Computed values

## bare tetragonal SrTiO3(001), SrO-ended, ordered monolayer of the sulfonic acid C12H26O3S (R-SO3H → RSO3* + H*, R = dodecyl, H* on a surface anion)
BEEF-vdW on rev-vdW-DF2 geometries results
remark: not checked against measurements; a small difference, which magnifies errors
incremental reaction energy per added molecule (2.20 → 3.30 nm⁻², negative if exothermic): -3.1 eV
incremental reaction energy per added molecule (3.30 → 4.95 nm⁻², negative if exothermic): -1.9 eV

## adsorbate-free rutile-type TiO2(110), ordered monolayer of the carboxylic acid C12H24O3 (R-COOH → RCOO* + H*, R = 11-hydroxyundecyl, H* on a surface anion)
optB88-vdW on rev-vdW-DF2 geometries results
remark: not checked against measurements; sensitive to the slab's thickness; a small difference, which magnifies errors
incremental reaction energy per added molecule (2.61 → 3.49 nm⁻², negative if exothermic): -3.0 eV

## clean monoclinic ZrO2(001), ordered monolayer of the carboxylic acid C7H6O2 (R-COOH → RCOO* + H*, R = phenyl, H* on a surface anion)
BEEF-vdW on rev-vdW-DF2 geometries results
remark: not checked against measurements; the surface may rebuild to a lower form; a small difference, which magnifies errors; at one density or more, includes a rearrangement of the surface
incremental reaction energy per added molecule (2.48 → 3.73 nm⁻², negative if exothermic): -1.3 eV

## bare (10-10)-oriented AlN surface, ordered monolayer of the amine C8H19N (R-NH2 → RNH2*, R = octyl)
BEEF-vdW on rev-vdW-DF2 geometries results
remark: not checked against measurements; a small difference, which magnifies errors; at one density or more, protons moved, so the layer isn't quite the equation's product
incremental reaction energy per added molecule (2.59 → 3.24 nm⁻², negative if exothermic): -2.7 eV
incremental reaction energy per added molecule (3.24 → 4.32 nm⁻², negative if exothermic): -2.4 eV